Relaxed structures from a DFT study of these cases:
- trihydrido(trimethylamine)aluminium adsorbed on a full inhibitor layer of (dimethylamino)trimethylsilane (bound by SiMe3(NMe2) + H* → SiC3H9* + C2H7N; 2.8 per nm²) on amorphous SiO2 with 4.1 OH per nm²
- the reaction AlH3(NMe3) → AlH3* + NMe3 (AlH3(NMe3) = trihydrido(trimethylamine)aluminium) at a full inhibitor layer of (dimethylamino)trimethylsilane (bound by SiMe3(NMe2) + H* → SiC3H9* + C2H7N; 2.8 per nm²) on amorphous SiO2 with 4.1 OH per nm²
- the reaction O-[C3H9Si]* + AlH3(NMe3) → O-AlH2(NMe3)* + [C3H9Si]H (AlH3(NMe3) = trihydrido(trimethylamine)aluminium) at a full inhibitor layer of (dimethylamino)trimethylsilane (bound by SiMe3(NMe2) + H* → SiC3H9* + C2H7N; 2.8 per nm²) on amorphous SiO2 with 4.1 OH per nm²
- the reaction O-H* + AlH3(NMe3) → O-AlH2(NMe3)* + H2 (AlH3(NMe3) = trihydrido(trimethylamine)aluminium) at a full inhibitor layer of (dimethylamino)trimethylsilane (bound by SiMe3(NMe2) + H* → SiC3H9* + C2H7N; 2.8 per nm²) on amorphous SiO2 with 4.1 OH per nm²
- trihydrido(trimethylamine)aluminium adsorbed on a full inhibitor layer of (dimethylamino)trimethylsilane (bound by SiMe3(NMe2) + H* → SiC3H9* + C2H7N; 2.8 per nm²), less one molecule per cell, on amorphous SiO2 with 4.1 OH per nm²
- the reaction AlH3(NMe3) → AlH3* + NMe3 (AlH3(NMe3) = trihydrido(trimethylamine)aluminium) at a full inhibitor layer of (dimethylamino)trimethylsilane (bound by SiMe3(NMe2) + H* → SiC3H9* + C2H7N; 2.8 per nm²), less one molecule per cell, on amorphous SiO2 with 4.1 OH per nm²
- the reaction O-H* + AlH3(NMe3) → O-AlH2(NMe3)* + H2 (AlH3(NMe3) = trihydrido(trimethylamine)aluminium) at a full inhibitor layer of (dimethylamino)trimethylsilane (bound by SiMe3(NMe2) + H* → SiC3H9* + C2H7N; 2.8 per nm²), less one molecule per cell, on amorphous SiO2 with 4.1 OH per nm²
- the reaction O-[C3H9Si]* + AlH3(NMe3) → O-AlH2(NMe3)* + [C3H9Si]H (AlH3(NMe3) = trihydrido(trimethylamine)aluminium) at a full inhibitor layer of (dimethylamino)trimethylsilane (bound by SiMe3(NMe2) + H* → SiC3H9* + C2H7N; 2.8 per nm²), less one molecule per cell, on amorphous SiO2 with 4.1 OH per nm²

They can include metastable forms and reference structures, such as a clean host or a free molecule. Learned potentials proposed many of the starting structures, and made any amorphous part.

A slab (AlC15H56NO60Si33), relaxed in r2SCAN+rVV10 with the first 34 atoms held:
166
Lattice="12.0481 0 0 -0.1842 12.0409 0 0 0 30" pbc="T T F"
H 6.495 8.504 6
H 1.397 2.37 6.221
H 5.891 4.253 6.189
H 11.44 11.547 6.236
O 0.269 11.591 6.618
O 0.771 2.226 6.933
O 8.161 3.645 7.092
H 10.633 4.226 7.212
Si 6.606 3.958 7.436
Si 6.571 8.685 7.449
Si 0.771 0.764 7.654
O 7.192 10.182 7.744
H 2.94 4.14 7.884
Si 9.444 3.98 8.027
O 5.941 2.668 8.148
O 7.549 7.546 8.092
O 5.076 8.57 8.086
O 2.237 0.405 8.21
O 6.488 5.182 8.481
O 9.145 0.083 8.704
O 11.695 0.874 8.784
O 9.067 5.368 8.81
O 3.884 10.753 8.875
O 9.703 2.679 8.951
Si 7.654 6.183 8.968
Si 7.948 10.878 9.001
Si 3.326 0.06 9.346
Si 10.2 1.178 9.301
Si 4.285 9.267 9.312
O 8.806 9.659 9.647
O 2.968 8.441 9.835
O 6.863 11.426 10.101
O 5.329 9.28 10.562
O 2.308 11.819 10.685
Si 3.009 4.298 9.328
O 3.023 5.894 9.453
O 4.471 1.162 9.662
Si 5.356 2.518 9.656
O 4.373 3.743 9.99
O 1.797 3.598 10.149
O 7.297 6.451 10.517
Si 2.853 7.017 10.57
O 6.548 2.645 10.751
O 10.333 1.099 10.91
Si 9.21 9.49 11.216
O 1.408 6.767 11.269
O 10.684 10.035 11.524
O 11.748 3.254 11.572
O 4.141 7.029 11.575
Si 1.316 3.309 11.672
O 9.016 7.97 11.701
Si 7.108 11.484 11.718
O 9.047 3.184 11.76
Si 10.452 2.363 11.933
Si 7.683 7.082 11.94
Si 4.978 8.395 11.91
Si 7.598 2.473 11.966
Si 1.999 0.287 12.132
O 7.891 0.888 12.074
O 8.195 10.375 12.095
O 1.991 1.92 12.212
O 0.308 11.847 12.382
O 6.42 7.97 12.518
O 1.734 4.567 12.64
Si 1.184 6.104 12.742
Si 11.38 10.656 12.847
O 5.901 11.229 12.771
O 4.006 9.243 12.872
O 7.995 5.973 13.056
O 2.741 11.593 13.246
O 10.685 1.868 13.444
O 7.045 2.897 13.43
O 11.734 6.077 13.363
O 0.202 9.411 13.417
O 1.941 7.203 13.685
Si 3.365 10.266 13.948
O 10.318 11.331 13.893
Si 1.14 8.472 14.354
Si 5.914 11.349 14.414
Si 10.176 0.781 14.528
Si 8.324 6.22 14.638
H 4.095 3.143 14.733
H 4.833 4.75 14.744
O 9.734 7.023 14.744
H 6.723 7.761 14.723
O 6.046 0.874 14.79
O 8.623 1.179 14.818
Si 7.219 1.981 14.773
H 1.831 1.128 14.922
Si 11.254 6.511 14.878
O 2.308 9.456 14.873
O 4.523 10.734 14.954
O 7.125 10.58 15.128
O 7.123 7.099 15.296
C 4.366 3.986 15.373
O 0.131 7.769 15.405
O 8.578 4.877 15.456
H 1.229 2.633 15.608
H 7.89 4.242 15.724
H 3.437 4.406 15.77
O 10.91 0.912 15.941
C 1.578 1.627 15.86
O 11.446 5.295 15.899
H 0.136 10.407 15.913
O 6.945 2.932 16.056
H 9.912 10.105 16.162
H 2.503 1.716 16.431
H 9.167 8.537 16.413
Si 7.548 10.371 16.742
Si 0.275 0.673 16.785
Si 5.504 3.482 16.754
C 9.201 9.559 16.783
C 0.444 10.896 16.835
H 5.987 8.443 17.021
H 1.509 10.715 16.983
H 6.344 5.777 17.22
H 4.611 1.214 17.266
H 10.15 2.906 17.3
H 8.693 0.555 17.355
H 6.933 0.565 17.516
Si 11.322 5.096 17.547
H 1.4 3.806 17.588
C 6.214 9.362 17.563
C 7.644 11.998 17.646
H 5.299 9.952 17.654
H -0.093 10.422 17.659
C 4.792 2.136 17.822
H 9.071 4.203 17.806
C 5.965 4.94 17.811
H 9.59 9.546 17.805
C 10.068 3.784 17.943
H 1.67 5.524 17.876
H 9.727 6.911 18.032
H 3.126 9.192 18.007
C 1.009 4.683 18.106
H 3.271 7.422 18.102
H 11.368 7.55 18.091
H 1.66 8.197 18.079
H 3.837 2.463 18.245
H 5.076 5.285 18.348
C 10.751 6.683 18.339
C 2.688 8.29 18.43
C 0.082 1.217 18.549
H 6.716 4.672 18.558
H 6.539 9.085 18.57
H 5.454 1.905 18.66
H 0.038 2.291 18.702
H 7.733 11.781 18.715
H 11.235 0.768 18.987
H 10.157 3.455 18.981
H 0.944 0.827 19.1
H 1.065 4.491 19.18
H 10.74 6.58 19.428
H 2.438 11.173 19.699
N 2.698 8.387 19.905
H 4.69 7.672 20.047
H 4.513 9.443 19.993
H 0.177 9.669 19.977
H 1.071 7.077 20.119
H 2.667 6.29 20.217
C 4.088 8.522 20.386
C 2.089 7.178 20.491
Al 1.652 10.023 20.5
H 4.083 8.563 21.474
H 2.067 7.282 21.576
H 1.886 9.961 22.083

A slab (AlC15H56NO60Si33), relaxed in r2SCAN+rVV10 with the first 34 atoms held:
166
Lattice="12.0481 0 0 -0.1842 12.0409 0 0 0 30" pbc="T T F"
H 6.495 8.504 6
H 1.397 2.37 6.221
H 5.891 4.253 6.189
H 11.44 11.547 6.236
O 0.269 11.591 6.618
O 0.771 2.226 6.933
O 8.161 3.645 7.092
H 10.633 4.226 7.212
Si 6.606 3.958 7.436
Si 6.571 8.685 7.449
Si 0.771 0.764 7.654
O 7.192 10.182 7.744
H 2.94 4.14 7.884
Si 9.444 3.98 8.027
O 5.941 2.668 8.148
O 7.549 7.546 8.092
O 5.076 8.57 8.086
O 2.237 0.405 8.21
O 6.488 5.182 8.481
O 9.145 0.083 8.704
O 11.695 0.874 8.784
O 9.067 5.368 8.81
O 3.884 10.753 8.875
O 9.703 2.679 8.951
Si 7.654 6.183 8.968
Si 7.948 10.878 9.001
Si 3.326 0.06 9.346
Si 10.2 1.178 9.301
Si 4.285 9.267 9.312
O 8.806 9.659 9.647
O 2.968 8.441 9.835
O 6.863 11.426 10.101
O 5.329 9.28 10.562
O 2.308 11.819 10.685
Si 3.007 4.298 9.329
O 3.02 5.894 9.455
O 4.471 1.162 9.662
Si 5.357 2.518 9.658
O 4.372 3.743 9.99
O 1.794 3.602 10.151
O 7.298 6.457 10.515
Si 2.854 7.018 10.572
O 6.543 2.645 10.762
O 10.333 1.099 10.909
Si 9.209 9.492 11.215
O 1.412 6.773 11.276
O 10.68 10.049 11.512
O 11.746 3.255 11.578
O 4.143 7.029 11.575
Si 1.314 3.313 11.675
O 9.021 7.972 11.704
Si 7.107 11.481 11.718
O 9.044 3.181 11.766
Si 10.451 2.361 11.935
Si 7.689 7.079 11.94
Si 4.981 8.393 11.912
Si 7.597 2.467 11.975
Si 1.999 0.295 12.128
O 7.893 0.883 12.074
O 8.194 10.372 12.097
O 1.995 1.928 12.214
O 0.305 11.862 12.375
O 6.421 7.958 12.524
O 1.732 4.571 12.644
Si 1.186 6.11 12.748
Si 11.387 10.661 12.832
O 5.9 11.225 12.769
O 4.004 9.236 12.879
O 8.016 5.954 13.036
O 2.744 11.594 13.232
O 10.685 1.857 13.442
O 7.054 2.877 13.448
O 11.734 6.085 13.364
O 0.223 9.413 13.37
O 1.941 7.206 13.697
Si 3.36 10.27 13.945
O 10.339 11.316 13.906
Si 1.139 8.488 14.339
Si 5.914 11.329 14.414
Si 10.192 0.769 14.532
Si 8.344 6.151 14.624
H 6.663 7.599 14.726
O 6.066 0.85 14.807
O 8.637 1.142 14.826
Si 7.239 1.954 14.787
H 4.13 3.075 14.815
H 4.858 4.686 14.778
O 9.728 6.993 14.761
Si 11.262 6.526 14.88
O 2.289 9.483 14.875
O 4.512 10.74 14.95
H 1.961 0.764 15.062
O 7.102 10.519 15.125
O 7.104 6.962 15.299
C 4.404 3.935 15.431
O 8.65 4.791 15.4
O 0.106 7.814 15.383
H 1.448 2.347 15.633
H 7.966 4.178 15.728
H 3.479 4.358 15.832
O 10.938 0.928 15.937
O 11.531 5.341 15.921
H -0.111 10.294 15.93
C 1.686 1.329 15.953
O 6.991 2.896 16.082
H 9.703 9.557 16.18
H 2.568 1.36 16.595
Si 0.243 0.545 16.821
Si 5.566 3.458 16.802
H 8.763 8.197 16.781
Si 7.393 10.241 16.758
H 5.767 8.377 16.939
C 8.954 9.26 16.914
C 0.18 10.734 16.882
H 1.199 10.417 17.112
H 6.461 5.738 17.244
H 8.699 0.339 17.376
H 4.688 1.195 17.357
H 6.944 0.492 17.506
H 10.207 3.096 17.453
H 1.539 3.662 17.466
C 5.948 9.31 17.475
H 5.036 9.911 17.462
Si 11.585 5.16 17.569
H 11.548 10.322 17.63
H 1.977 5.355 17.7
C 7.6 11.857 17.662
C 6.054 4.92 17.84
C 4.873 2.125 17.897
H 9.268 4.505 17.93
H 9.375 9.413 17.912
C 1.261 4.578 17.988
C 10.224 3.998 18.068
H 0.012 7.547 18.102
H 10.333 7.215 18.2
H 3.921 2.455 18.323
H 5.173 5.298 18.367
C 11.322 6.805 18.414
H 2.55 8.806 18.444
H 2.98 11.408 18.418
H 6.172 9.067 18.518
C 0.038 1.151 18.566
H 6.791 4.634 18.595
H 5.549 1.908 18.728
H 0.07 2.233 18.667
H 7.644 11.647 18.735
H 11.141 0.8 18.989
H 10.305 3.698 19.116
H 1.375 4.399 19.06
H 0.854 0.74 19.169
H 3.981 8.343 19.379
C 2.9 8.475 19.421
H 11.397 6.674 19.498
H 0.772 10.047 19.49
H 2.42 7.526 19.68
Al 3.467 11.272 19.937
H 5.012 10.932 20.185
N 2.572 9.506 20.43
C 1.109 9.708 20.468
H 0.603 8.77 20.717
H 2.957 0.217 20.995
H 0.873 10.467 21.211
H 4.124 8.92 21.72
C 3.046 9.07 21.757
H 2.553 8.138 22.05
H 2.82 9.846 22.488

A slab (AlC15H56NO60Si33), relaxed in r2SCAN+rVV10 with the first 34 atoms held:
166
Lattice="12.0481 0 0 -0.1842 12.0409 0 0 0 30" pbc="T T F"
H 6.495 8.504 6
H 1.397 2.37 6.221
H 5.891 4.253 6.189
H 11.44 11.547 6.236
O 0.269 11.591 6.618
O 0.771 2.226 6.933
O 8.161 3.645 7.092
H 10.633 4.226 7.212
Si 6.606 3.958 7.436
Si 6.571 8.685 7.449
Si 0.771 0.764 7.654
O 7.192 10.182 7.744
H 2.94 4.14 7.884
Si 9.444 3.98 8.027
O 5.941 2.668 8.148
O 7.549 7.546 8.092
O 5.076 8.57 8.086
O 2.237 0.405 8.21
O 6.488 5.182 8.481
O 9.145 0.083 8.704
O 11.695 0.874 8.784
O 9.067 5.368 8.81
O 3.884 10.753 8.875
O 9.703 2.679 8.951
Si 7.654 6.183 8.968
Si 7.948 10.878 9.001
Si 3.326 0.06 9.346
Si 10.2 1.178 9.301
Si 4.285 9.267 9.312
O 8.806 9.659 9.647
O 2.968 8.441 9.835
O 6.863 11.426 10.101
O 5.329 9.28 10.562
O 2.308 11.819 10.685
Si 3.008 4.297 9.328
O 3.017 5.893 9.455
O 4.47 1.162 9.663
Si 5.356 2.518 9.656
O 4.373 3.744 9.989
O 1.796 3.594 10.147
O 7.298 6.453 10.516
Si 2.851 7.018 10.571
O 6.547 2.644 10.752
O 10.333 1.098 10.909
Si 9.211 9.491 11.215
O 1.406 6.77 11.271
O 10.684 10.036 11.52
O 11.747 3.253 11.572
O 4.141 7.028 11.574
Si 1.315 3.308 11.671
O 9.018 7.971 11.702
Si 7.108 11.482 11.718
O 9.045 3.182 11.762
Si 10.452 2.361 11.934
Si 7.684 7.082 11.94
Si 4.978 8.393 11.909
Si 7.596 2.471 11.968
Si 2.002 0.286 12.133
O 7.89 0.886 12.073
O 8.196 10.375 12.095
O 1.991 1.92 12.213
O 0.312 11.843 12.386
O 6.42 7.968 12.519
O 1.735 4.567 12.636
Si 1.184 6.104 12.743
Si 11.381 10.653 12.845
O 5.902 11.225 12.77
O 4.003 9.241 12.87
O 7.997 5.968 13.051
O 2.748 11.595 13.247
O 10.687 1.862 13.443
O 7.04 2.89 13.432
O 11.734 6.076 13.365
O 0.201 9.406 13.412
O 1.941 7.2 13.689
Si 3.366 10.264 13.948
O 10.319 11.326 13.893
Si 1.139 8.471 14.354
Si 5.917 11.341 14.414
Si 10.176 0.775 14.527
Si 8.327 6.2 14.634
O 9.732 7.01 14.747
H 6.712 7.725 14.733
O 6.046 0.866 14.791
O 8.622 1.171 14.813
Si 7.217 1.973 14.774
H 4.089 3.143 14.755
H 4.829 4.749 14.771
H 1.856 1.117 14.934
Si 11.255 6.509 14.881
O 2.303 9.461 14.872
O 4.527 10.723 14.955
O 7.129 10.572 15.125
O 7.121 7.064 15.303
C 4.364 3.983 15.398
O 8.588 4.847 15.434
O 0.127 7.772 15.406
H 1.217 2.621 15.59
H 7.895 4.223 15.72
H 3.437 4.401 15.801
O 10.907 0.909 15.942
C 1.578 1.624 15.86
O 11.457 5.297 15.904
H 0.123 10.401 15.908
O 6.945 2.922 16.06
H 9.898 10.012 16.118
H 2.492 1.737 16.446
H 9.118 8.481 16.468
Si 7.549 10.36 16.739
Si 0.275 0.667 16.782
Si 5.509 3.467 16.77
C 9.188 9.518 16.783
C 0.431 10.888 16.831
H 5.973 8.447 17.023
H 1.494 10.698 16.986
H 6.381 5.748 17.248
H 4.605 1.199 17.274
H 10.171 2.9 17.299
H 8.726 0.531 17.354
H 6.966 0.569 17.507
H 1.415 3.8 17.58
Si 11.34 5.091 17.551
C 6.206 9.367 17.561
H 5.294 9.962 17.649
C 7.667 11.988 17.641
H -0.114 10.42 17.652
C 4.796 2.118 17.833
H 9.088 4.196 17.799
C 5.985 4.916 17.834
H 9.599 9.546 17.795
C 10.085 3.777 17.942
H 1.69 5.515 17.872
H 3.127 9.188 18.012
C 1.028 4.676 18.102
H 9.743 6.899 18.058
H 3.31 7.422 18.116
H 11.381 7.544 18.102
H 1.682 8.163 18.087
H 3.846 2.45 18.263
H 5.099 5.274 18.367
C 10.771 6.674 18.353
C 2.707 8.279 18.438
C 0.088 1.213 18.546
H 6.726 4.631 18.585
H 6.527 9.092 18.57
H 5.46 1.878 18.667
H 0.078 2.288 18.699
H 7.747 11.77 18.711
H 11.224 0.795 18.981
H 10.169 3.449 18.981
H 0.935 0.795 19.1
H 1.089 4.48 19.176
H 10.772 6.569 19.443
H 2.431 11.165 19.684
N 2.712 8.384 19.913
H 4.514 9.461 19.996
H 0.176 9.643 19.969
H 1.1 7.054 20.129
H 4.712 7.693 20.07
H 2.706 6.288 20.237
C 4.098 8.539 20.398
C 2.115 7.17 20.504
Al 1.647 10.015 20.495
H 4.089 8.592 21.486
H 2.089 7.279 21.588
H 1.878 9.969 22.081

A slab (C12H44O60Si33), relaxed in r2SCAN+rVV10 with the first 34 atoms held:
149
Lattice="12.0481 0 0 -0.1842 12.0409 0 0 0 27.5" pbc="T T F"
H 6.495 8.504 6
H 1.397 2.37 6.221
H 5.891 4.253 6.189
H 11.44 11.547 6.235
O 0.269 11.591 6.618
O 0.771 2.226 6.933
O 8.161 3.645 7.092
H 10.633 4.226 7.212
Si 6.606 3.958 7.436
Si 6.571 8.685 7.449
Si 0.771 0.764 7.654
O 7.192 10.182 7.743
H 2.94 4.14 7.884
Si 9.444 3.98 8.027
O 5.941 2.668 8.148
O 7.549 7.546 8.092
O 5.076 8.57 8.086
O 2.237 0.405 8.21
O 6.488 5.182 8.481
O 9.145 0.083 8.704
O 11.695 0.874 8.784
O 9.067 5.368 8.81
O 3.884 10.753 8.875
O 9.703 2.679 8.951
Si 7.654 6.183 8.968
Si 7.948 10.878 9
Si 3.326 0.06 9.347
Si 10.2 1.178 9.301
Si 4.285 9.267 9.312
O 8.806 9.659 9.647
O 2.968 8.441 9.835
O 6.863 11.426 10.101
O 5.329 9.28 10.562
O 2.308 11.819 10.685
Si 3.016 4.307 9.335
O 3.006 5.9 9.489
O 4.471 1.165 9.665
Si 5.363 2.517 9.661
O 4.384 3.747 9.99
O 1.804 3.612 10.161
O 7.337 6.458 10.528
Si 2.844 7.033 10.602
O 6.565 2.636 10.759
O 10.341 1.075 10.902
Si 9.213 9.489 11.209
O 1.41 6.791 11.335
O 10.693 10.056 11.434
O 11.77 3.241 11.593
O 4.131 7.049 11.603
Si 1.34 3.331 11.69
O 9.042 7.977 11.729
Si 7.112 11.479 11.711
O 9.086 3.162 11.801
Si 10.496 2.316 11.929
Si 4.988 8.407 11.928
Si 7.615 2.449 11.976
Si 7.701 7.092 11.97
Si 2.01 0.319 12.125
O 7.927 0.872 12.071
O 8.189 10.363 12.088
O 2.032 1.951 12.22
O 0.298 11.92 12.338
O 6.427 7.961 12.516
O 1.747 4.586 12.665
Si 11.403 10.68 12.744
O 5.876 11.268 12.731
Si 1.204 6.124 12.814
O 4.008 9.271 12.881
O 8.041 5.971 13.062
O 0.314 9.465 13.226
O 2.745 11.642 13.248
O 10.706 1.817 13.436
O 7.094 2.881 13.446
O 11.781 6.051 13.506
H 9.474 3.839 13.643
O 1.938 7.245 13.756
O 10.291 11.272 13.781
Si 3.375 10.316 13.945
Si 1.138 8.577 14.297
Si 5.934 11.358 14.377
Si 10.199 0.691 14.491
H 4.262 3.046 14.487
O 9.418 4.226 14.523
Si 8.652 5.66 14.534
H 4.888 4.687 14.706
O 6.123 0.87 14.787
Si 7.289 1.987 14.814
O 8.683 1.156 14.87
O 9.747 6.792 14.948
O 2.279 9.559 14.874
O 4.534 10.786 14.946
Si 11.343 6.58 15.011
O 7.151 10.529 14.996
H 1.539 2.003 15.173
C 4.394 3.853 15.212
O 0.011 8.028 15.312
H 3.395 4.181 15.509
O 7.509 5.633 15.668
O 11.036 0.665 15.837
H 0.547 3.295 15.866
H 9.585 8.957 15.927
H 7.362 4.724 15.977
C 1.144 2.413 16.109
O 6.947 2.92 16.095
O 11.848 5.638 16.22
H 6.529 7.724 16.16
H 2.813 6.092 16.516
H 1.526 11.284 16.491
Si 7.438 10.002 16.559
H 2.002 2.73 16.701
Si 5.392 3.292 16.679
C 9.243 9.636 16.706
H 9.842 10.547 16.654
H 5.301 8.813 16.825
H 4.401 1.006 16.866
Si 0.123 1.102 16.944
H 2.318 7.74 16.896
C 6.354 8.527 16.877
C 2.304 6.711 17.258
C 0.972 11.652 17.356
H 7.672 0.261 17.524
C 4.629 1.832 17.541
H 5.863 5.607 17.501
Si 0.576 6.113 17.632
H 9.438 9.162 17.672
H 0.347 10.834 17.723
C 6.975 11.363 17.746
H 5.9 11.545 17.728
C 5.625 4.639 17.942
H 6.542 8.118 17.874
H 11.604 8.364 17.871
H 3.697 2.154 18.015
H 1.702 11.889 18.136
H 10.546 2.463 18.227
H 2.906 6.685 18.17
H 5.283 1.466 18.335
C 11.201 1.617 18.446
H 1.202 3.817 18.405
H 4.703 4.749 18.519
C 11.637 7.452 18.467
H 6.422 4.376 18.644
H 10.609 7.125 18.648
H 10.569 0.775 18.742
C 0.647 4.668 18.797
H 7.241 11.071 18.766
H 11.695 4.325 19.062
H 11.829 1.879 19.299
H 0.034 7.694 19.435
H 1.138 4.993 19.719

A slab (AlC15H56NO60Si33), relaxed in r2SCAN+rVV10 with the first 34 atoms held:
166
Lattice="12.0481 0 0 -0.1842 12.0409 0 0 0 30" pbc="T T F"
H 6.495 8.504 6
H 1.397 2.37 6.221
H 5.891 4.253 6.189
H 11.44 11.547 6.235
O 0.269 11.591 6.618
O 0.771 2.226 6.933
O 8.161 3.645 7.092
H 10.633 4.226 7.212
Si 6.606 3.958 7.436
Si 6.571 8.685 7.449
Si 0.771 0.764 7.654
O 7.192 10.182 7.744
H 2.94 4.14 7.884
Si 9.444 3.98 8.027
O 5.941 2.668 8.148
O 7.549 7.546 8.092
O 5.076 8.57 8.086
O 2.237 0.405 8.21
O 6.488 5.182 8.481
O 9.145 0.083 8.704
O 11.695 0.874 8.784
O 9.067 5.368 8.81
O 3.884 10.753 8.875
O 9.703 2.679 8.951
Si 7.654 6.183 8.968
Si 7.948 10.878 9.001
Si 3.326 0.06 9.346
Si 10.2 1.178 9.301
Si 4.285 9.267 9.312
O 8.806 9.659 9.647
O 2.968 8.441 9.835
O 6.863 11.426 10.101
O 5.329 9.28 10.562
O 2.308 11.819 10.685
Si 3.017 4.317 9.333
O 3.003 5.908 9.497
O 4.467 1.167 9.665
Si 5.356 2.518 9.65
O 4.383 3.75 9.99
O 1.802 3.629 10.154
O 7.375 6.432 10.559
Si 2.834 7.039 10.611
O 6.582 2.633 10.711
O 10.352 1.081 10.902
Si 9.217 9.476 11.21
O 1.396 6.804 11.344
O 10.69 10.066 11.426
O 11.769 3.269 11.573
O 4.12 7.055 11.614
Si 1.338 3.355 11.682
Si 7.127 11.47 11.703
O 9.098 3.169 11.757
O 9.044 7.969 11.753
Si 10.51 2.331 11.919
Si 7.633 2.447 11.916
Si 4.978 8.419 11.926
Si 7.694 7.09 12.019
Si 2.013 0.341 12.118
O 7.932 0.871 12.052
O 8.207 10.364 12.09
O 2.028 1.972 12.203
O 0.302 11.943 12.327
O 6.423 8 12.5
O 1.735 4.608 12.664
Si 11.4 10.707 12.729
O 5.896 11.227 12.718
Si 1.191 6.146 12.83
O 3.982 9.295 12.854
O 7.946 6.067 13.233
O 0.32 9.494 13.196
O 2.762 11.689 13.247
O 10.74 1.839 13.424
O 7.088 2.902 13.361
H 9.395 4.026 13.463
O 11.793 6.058 13.573
O 1.928 7.281 13.755
O 10.303 11.308 13.78
H 4.275 2.383 13.926
H 4.789 4.077 13.918
Si 3.38 10.345 13.926
Si 1.13 8.622 14.285
O 9.382 4.233 14.405
Si 5.96 11.343 14.356
Si 10.206 0.735 14.482
C 4.287 3.305 14.506
H 4.493 6.826 14.507
H 3.252 3.624 14.642
O 6.148 0.866 14.704
Si 7.285 2.009 14.714
Si 8.605 5.643 14.681
H 5.219 6.755 14.654
O 8.683 1.209 14.821
O 2.273 9.606 14.852
O 4.558 10.778 14.926
H 1.333 2.19 14.962
O 7.189 10.571 15.025
Si 11.364 6.623 15.072
O 9.765 6.752 15.055
O -0.012 8.106 15.3
H 0.24 3.37 15.704
O 10.982 0.702 15.867
C 0.968 2.583 15.916
O 7.623 5.496 15.926
O 6.786 2.951 15.954
H 2.834 6.842 16.125
H 9.474 8.79 16.127
Si 5.073 3.15 16.186
H 1.688 11.549 16.247
O 11.956 5.788 16.328
H 9.989 10.466 16.315
H 1.815 3.038 16.426
Si 7.562 10.292 16.631
H 4.41 0.79 16.704
H 5.273 5.585 16.743
H 6.336 8.123 16.686
C 9.314 9.701 16.701
H 3.641 4.955 16.791
Si 0.155 1.203 16.858
H 2.21 8.254 16.977
H 9.287 3.615 17.14
C 4.674 4.734 17.067
C 2.407 7.184 17.066
H 5.297 9.477 17.131
C 1.103 11.793 17.135
C 4.426 1.749 17.22
Al 7.825 4.251 17.225
C 6.302 9.061 17.247
H 8.367 0.55 17.364
H 0.52 10.906 17.399
H 6.63 0.288 17.548
H 3.402 1.983 17.524
H 8.233 7.342 17.527
Si 0.858 6.3 17.616
C 7.423 11.855 17.636
H 9.8 6.567 17.725
H 9.597 9.514 17.741
H 3.177 7.063 17.833
H 1.807 11.983 17.949
H 5.021 1.662 18.131
H 1.931 4.104 18.207
H 4.725 4.64 18.15
C 8.89 6.861 18.241
H 11.532 8.314 18.156
H 10.718 2.498 18.346
H 6.839 3.595 18.32
H 6.451 8.838 18.306
C 11.425 1.676 18.478
C 1.238 4.81 18.663
H 6.313 6.534 18.738
C 0 7.537 18.724
H 7.569 11.61 18.693
N 8.227 5.667 18.767
H 10.868 0.818 18.869
H 0.323 4.267 18.907
H 9.136 7.558 19.05
H 0.124 1.955 19.224
H 10.05 4.746 19.242
H 0.786 8.029 19.306
H 11.348 7.092 19.429
C 6.988 6.066 19.452
H 1.686 5.15 19.601
C 9.103 4.978 19.726
H 6.509 5.181 19.866
H 8.628 4.046 20.034
H 7.214 6.78 20.254
H 9.281 5.609 20.605
